DFT results

trigonal Al2Ni3Ti in #164 by r²SCAN => crystallographic density D_x 6.28 g/cc, signed distance to the hull of all other phases (positive above) 11 meV/atom, cohesive energy 4.94 eV atom⁻¹, N(E_F) 0.55 per eV per atom
monoclinic RhAs2 in #14 by r²SCAN+rVV10 => crystallographic density D_x 8.09 g/cc, signed distance to the hull of all other phases (positive above) -70 meV/atom, cohesive energy 4.56 eV atom⁻¹ [observed: density 8.15 g/cm³ (arsenopyrite, 298 K)]